DFT results

crystal, functional, remark, result
"sulfur incorporated on the silicon site surrounded by 2 Ti, 1 Ge and 2 Si (plane 1, site 3) in sample 3 of Si₀.₅Ge₀.₅ contacted with amorphous Ti₀.₅₀(Si,Ge)0.50", "PET-MAD (a learned potential, unrelaxed)", -, segregation energy ΔE_seg vs. bulk -1.77 eV
oxygen adsorbed on Mo(110), PET-MAD (a learned potential), -, oxygen adsorption energy (θ = 1/4 ML) -5.10 eV; differential Ead of O (θ from 1/4 to 1/2 ML) -4.83 eV; E_ads(O) from 1/2 to 1 ML -4.21 eV; ω⊥ of adsorbed O at θ = 1/4 ML 478 1/cm
Σ5(310) grain boundary in W with S at interstitial site 1 (2-fold supercell), PET-MAD (a learned potential), -, segregation energy normalized by the number of defects -3.50 eV; excess volume Vex 0.533 Å
(112̄3) grain boundary in ruthenium doped interstitially with oxygen at position 1, r2SCAN meta-GGA, -, segregation energy normalized by the number of defects -1.87 eV; grain boundary formation energy 0.784 J/m^2; excess volume Vex 0.446 Å; specific resistance AR 0.663 fΩ m²
departure of CF₃COF from H₃Si-OCF₂CF₃, "OrbMol (a learned potential, on PBE0 structures)", -, ΔE‡ 1.423 eV; reaction energy -0.004 eV
a Σ7 twist (111) grain boundary in Cu with P for its tight atom, "PET-MAD (a learned potential, grain ang: 19, relaxed ang: 12)", -, segregation energy normalized by the number of defects -0.118 eV; grain boundary formation energy 0.325 J/m^2; excess volume Vex 0.428 Å
B_Si defect coordinated to 1 Ti and 4 Si at site 2 in plane 1 of Si/a-Ti₀.₃₃Si₀.₆₇ junction sample 3, r2SCAN meta-GGA, -, dopant-induced volume change -18.5 Å^3; residual ΔE after dopant removal 0.0011 eV; abs(ΔV) remaining after removal of the dopant 0.078 Å^3
"Be hopping along Si⁰-Si²⁺-O at a Si(001)/SiO2 interface, model A (entry 12: Si-Si 2.33 Å, Si-O-Si 138°) at +2.0% strain", PET-MAD (a learned potential), -, reaction energy ΔE for the diffusion step -0.983 eV; migration barrier Em 0.128 eV
(213̄0) grain boundary in ruthenium doped interstitially with fluorine at position 1, "LDA (SIESTA, on a learned potential's structure, single-ζ)", -, specific resistance AR 0.872 fΩ m²
O adsorbed on monolayer Re on Pt/Pd(111) under -2% strain, the mean of r²SCAN and BEEF-vdW, may be unconverged, change in work function at a coverage of 1/4 monolayer -0.13 eV
"Ga for Ge in plane 5 (site 5, with 3 Ge and 1 Si as neighbours) at a contact of amorphous Ti0.50(Si,Ge)0.50 on Si0.5Ge0.5, wide sample 3", a tunnelling model on HSE06+SOC, -, log10 of the specific contact resistance in Ω cm² -9.15
Σ13(510) CSL boundary in Mo decorated interstitially with O in void 1 and C in void 3, PET-MAD (a learned potential), -, segregation energy normalized by the number of defects -1.45 eV; grain boundary formation energy -0.15 J/m^2; excess volume Vex 0.680 Å
Σ3(112) grain boundary in W with H at interstitial sites 1 and 3, r2SCAN meta-GGA, -, segregation energy normalized by the number of defects -0.477 eV; grain boundary formation energy -0.402 J/m^2; excess volume Vex 0.352 Å; specific resistance AR 1.087 fΩ m²
"gallium dopant replacing silicon at site 1 of atomic plane 3 (coordinated by 4 Si) at the interface between silicon and amorphous Ti₀.₅₀Si₀.₅₀, sample 17", "PET-MAD (a learned potential, unrelaxed)", -, segregation energy ΔE_seg vs. bulk 0.102 eV
Σ27(115) grain boundary in Co with H at interstitial sites 1 and 3 and substitutional P at the tight site, r²SCAN (VASP), -, segregation energy normalized by the number of defects -0.275 eV; grain boundary formation energy 0.329 J/m^2
"O* on Pt_ML/Ir(111) after O₂ exposure (1000 L, T = 400 K)", r²SCAN (VASP), -, differential E_ads(O) at final coverage -0.727 eV; average adsorption energy E_ads per oxygen adatom -0.66 eV
"Cu hopping along Si⁰-Si³⁺-S(for O) at a Si(111)/SiO2 interface, model E (entry 1: Si-Si 2.33 Å, Si-O-Si 114°) at -1.5% strain", PET-MAD (a learned potential), -, defect formation energy relative to the atom in c-Si -0.0428 eV; migration barrier Em 0.228 eV
Mo Σ9(114) GB with O substituted at the compressed site, PET-MAD (a learned potential), -, segregation energy normalized by the number of defects -2.13 eV; grain boundary formation energy 0.229 J/m^2; excess volume Vex 0.551 Å
Σ = 13 (510) CSL boundary in copper (second configuration) containing an impurity atom of sulfur in interstice 2, "r²SCAN (our DFT code, on a learned potential's structure, mesh ang: 32)", -, segregation energy normalized by the number of defects -1.05 eV; grain boundary formation energy 0.547 J/m^2
substitutional As on Si site 13 (6 Ti and 2 Si neighbors) in the film of the amorphous Ti₀.₅₀Si₀.₅₀/Si contact (sample 6), r2SCAN meta-GGA, -, dopant-induced volume change 1.34 Å^3; residual ΔE after dopant removal 0.0011 eV; abs(ΔV) remaining after removal of the dopant 0.17 Å^3
"Sn substituting for Ge in plane 1 at the interface of amorphous Ti₀.₆₂(Si,Ge)0.38 on Si₀.₅Ge₀.₅ (site 3, with 3 Ti, 1 Ge and 2 Si neighbors, sample 3)", "PET-MAD (a learned potential, unrelaxed)", -, segregation energy ΔE_seg vs. bulk -0.0513 eV
Rh Σ5(210) GB + Si_i (site 1) + Rh vacancy (loose site), PET-MAD (a learned potential), -, segregation energy normalized by the number of defects -0.891 eV; excess volume Vex 1.70 Å
oxygen on a monolayer of Al on Ru on Pt(111) at -0.5% strain, PET-MAD (a learned potential), -, oxygen adsorption energy (θ = 1/4 ML) -5.36 eV; differential Ead of O (θ from 1/4 to 1/2 ML) -5.41 eV; E_ads(O) from 1/2 to 1 ML -6.19 eV; ω⊥ of adsorbed O at θ = 1/4 ML 407 1/cm
"O2 on a monolayer of Os on W(110) at -3% strain, with oxygen at 3/4 ML", r²SCAN (VASP), -, barrier to O₂ dissociation 0.00 eV; energy of dissociative adsorption of O₂ -4.01 eV; surface work function φ prior to O₂ adsorption 6.04 eV
"As migration along the O–Si⁴⁺–O path at a thick Si(001)/SiO₂ interface under +4.0% strain (model F, around site 22, Si–O–Si angles 151° and 124°)", PET-MAD (a learned potential), -, defect formation energy relative to the atom in c-Si 3.64 eV; reaction energy ΔE for the diffusion step 0.637 eV
H₃C–SiH₃ bond insertion by CHBr, "OrbMol (a learned potential, on PBE0 structures)", -, insertion TS energy relative to isolated reactants 10.62 kJ/mol; energy change of the reaction -361.42 kJ/mol; S–T gap of the attacking species 20.29 kJ/mol
Σ = 13 (510) copper grain boundary with one O atom in place of the loosely packed Cu atom and another in place of the tightly packed one, "LDA (CP2K, unrelaxed, basis: double-ζ polarised)", -, specific resistance AR 0.9748 fΩ m²
"F diffusion via the O–Si⁴⁺–O path in amorphous SiO₂ (q = -1, model E, site 37, ∠Si–O–Si = 121°, 139°)", PET-MAD (a learned potential), -, E_form vs. the atom in crystalline Si and a host of equal charge 0.527 eV; reaction energy ΔE for the diffusion step 0.637 eV
(101̄1) ruthenium grain boundary containing a substitutional chlorine impurity at its compact site, "LDA (SIESTA, unrelaxed, minimal basis)", -, specific resistance AR 0.4385 fΩ m²
"phosphorus substituted for silicon at site 3 (next to 1 Ge and 3 Si) in atomic plane 5 of wide sample 3 of an amorphous Ti₀.₅₀(Si,Ge)0.50 contact on Si₀.₅Ge₀.₅", "r²SCAN (VASP, unrelaxed)", -, segregation energy ΔE_seg vs. bulk -0.691 eV; n-SBH change -0.419 eV
Σ11(113) grain boundary in iridium with silicon replacing the host atom at the small-volume site, PET-MAD (a learned potential), -, segregation energy normalized by the number of defects -0.127 eV; grain boundary formation energy 0.29 J/m^2; excess volume Vex 1.15 Å
"substitutional Sb at Si site 4 of atomic layer 1, coordinated to 2 Ti and 3 Ge atoms, at an amorphous Ti₀.₆₂(Si,Ge)0.38 contact to Si₀.₅Ge₀.₅ (sample 1)", "r²SCAN (VASP, relaxed, spin orbit: False)", -, segregation energy ΔE_seg vs. bulk -1.45 eV; n-SBH change -0.156 eV; dopant-induced volume change 8.14 Å^3